DFT results

* GaIn$_{4}$P$_{4}$As (space group I$\bar{4}$m2): DFT (PBEsol) volume per atom 24.8 A^3/atom
* InTe2 (space group Pa-3): HSE06+D3(BJ) volume per atom 32.2 A^3/atom
* Hg$_{3}$Pb$_{2}$S$_{2}$Te$_{3}$ (space group Imm2), under an applied pressure of 6 GPa: HSE06 hybrid DFT calculated energy gap 0.00 eV
* InSiTe$_{3}$ (space group P$\bar{3}$1m), +1.5% [11$\bar{2}$0]/[1$\bar{1}$00] shear strain: HSE06+D3(BJ) onset of the high-absorption region (α ≥ 10/μm) 1.845 eV, R at 589 nm 37.35 %, index of refraction at 589 nm 3.913, extinction coefficient k at 589 nm 0.919, index of refraction at 193 nm 1.713, extinction coefficient k at 193 nm 2.593
* CdSn$_{2}$Pb$_{3}$Te$_{6}$ (space group C2/m): MACE-MPA-0 (machine-learned potential) formation energy -0.37 eV/atom
* Co$_{5}$Pt$_{2}$Fe$_{7}$ (space group P4/mmm): PBEsol+SOC density of states N(E) averaged over approximately E$_{F}$ ± 0.4 eV 0.866 states/eV per atom, maximum spin magnetic moment on a single atom 2.772 μ_B, maximum absolute site-resolved orbital moment m$_{orb}$ 0.069 μ_B
* PbGe$_{3}$S$_{4}$ (space group Pmmm): DFT-LDA calculated energy gap 0.00 eV
* Mn2IrO4 (space group P2/m): optB88-vdW magnetization M 1.29 Bohr magnetons per atom
* AuCs$_{5}$O$_{2}$Te (space group P4/mmm), uniaxial strain ∥ [001]: -0.75%: r2SCAN meta-GGA (remark: doubtful) hole eff. mass (directional harmonic avg.) 1.865 m₀
* MgNa$_{2}$GeS$_{4}$ (space group I$\bar{4}$2m): DFT-LDA volume per atom 19.2 A^3/atom
* Mg$_{3}$GeZn$_{3}$O$_{7}$ (space group R3m): r2SCAN meta-GGA calculated minimum vertical band gap 1.124 eV
* WHfAg$_{2}$O$_{6}$ (space group Fm$\bar{3}$m): PET-OMat-S+D3(BJ) (machine-learned potential) volume per atom 12.8 A^3/atom
* AuTa$_{2}$ (space group Fmmm): DFT (PBEsol) calculated energy gap 0.00 eV
* Sn$_{2}$Co$_{4}$LuLa$_{3}$ (space group Amm2): DFT (PBEsol) density of states N(E) averaged over approximately E$_{F}$ ± 0.2 eV 0.891 states/eV per atom, spin polarization P close to the Fermi level -8.87 %, maximum spin magnetic moment on a single atom 0.525 μ_B
* TaMoTiC$_{3}$ (space group P3m1), under an applied pressure of 16 GPa: HSE06 hybrid DFT volume per atom 9.9 A^3/atom
* Nb$_{8}$TaZr$_{3}$ (space group R3m): DFT (PBEsol) volume per atom 19.2 A^3/atom